DFT results

crystal & symmetry & system & method & remark & result & measured \\
\hline
MnCo2Al & Fm-3m & (110) surface, 9.9 Å film & HSE06 & doubtful: it includes the strain energy of another functional's geometry & surface energy 1.69 J/m2 & - \\
CeCoIrB2C & F222 & - & r²SCAN & - & volume 11.8 Å³/atom & - \\
MgTiCuIn & - & (110) film, about 11 Å thick & N12 & - & density of states within about 0.2 eV of the Fermi level 0.992 states/eV per atom & - \\
RhAsP & No. 4 & (100) face, 16.2 Å film & PBEsol & - & electron affinity 5.06 eV & - \\
Cu5CoY6 & No. 71 & - & HSE12 & - & density of states within about 0.4 eV of the Fermi level 0.510 states/eV per atom & - \\
NaBaScSi2O7 & P21/m & neutral O vacancy (site 2 of 5), 24-atom cell, from the pure elements & r²SCAN & - & defect formation energy 6.19 eV & - \\
SnZrS2Se2 & No. 31 & two-dimensional (2D) nanosheet, 3 layers & MS-B86bl & - & electron affinity 5.90 eV & - \\
ordered MoSe1.5Te0.5 & No. 6 & two-dimensional (2D) nanosheet, 2 layers & rVV10 & - & density of states within about 0.2 eV of the Fermi level 0.227 states/eV per atom & - \\
InRuSc & - & slab model of the (10-10) surface, about 11 Å thick (on the ordered crystal's own axes) & PBEsol & - & density of states within about 0.2 eV of the Fermi level 0.722 states/eV per atom & - \\
CrMo3Nb4 & No. 123 & - & MACE-MPA-0 (machine-learned potential) & - & bulk modulus 246 GPa & - \\
Ni2Co7Fe & No. 2 & Mn_Co (next to 9 Co, 1 Fe and 2 Ni), 1 in 21 & PBEsol & - & density of states within about 0.4 eV of the Fermi level 1.162 states/eV per atom; spin polarisation near the Fermi level -44.70 %; net spin moment of the cell 46.2 μB; largest spin moment on one atom 2.638 μB & - \\
PbSnGe4Si10 & No. 38 & - & PBEsol & doubtful & mean electron mass 0.18 m_e & - \\
stannite-type CdCu2SiTe4 & - & Sb_Te, 1 in 16 & r²SCAN & - & lattice constant a 6.126 Å; lattice constant c 11.93 Å; mean distance from the doped site to its 4 nearest neighbours 2.601 Å; change in volume per atom -0.131 % & - \\
InAgS2 & No. 31 & (100) face, 10.3 Å film & HSE06 & - & computed band gap 1.75 eV & bulk InAgS2 (phase not stated): band gap = 1.87 eV (approximate) \\
hcp Au & No. 194 & (11-20) face, 4.3 Å film & r²SCAN & - & surface energy 1.10 J/m2 & Au (Fm-3m): mean surface energy = 1.4 J/m² (solid-vapor) \\
Ba3As2O8 & No. 166 & H_O (2-fold site), 1 in 16 & PBEsol & doubtful: differences from other cells or methods may come from unequal k-meshes, smearings or other settings & largest spin moment on one atom 0.173 μB & - \\